Computed values

[r2SCAN on HSE06 geometries] anatase (TiO2), Ni-on-Ti substitution, charge -2, spin 1, about D2d symmetry, nucleus: Ti with 6 O at 1.83 to 2.00 Å, 3.74 Å from the atom with the most spin, mean of 4 alike (remark: not checked against measurements): ⁴⁷Ti QCC = -21.8 MHz